Within HSE06, HgZnTeSe (space group R3m) is found to have a calculated band gap Eg of 0.30 eV. orthorhombic InAlGa₂Sb₄ (space group Pmm2, no. 25) (3 + 3 superlattice) was studied in PBE, where its calculated band gap Eg equals 0.00 eV.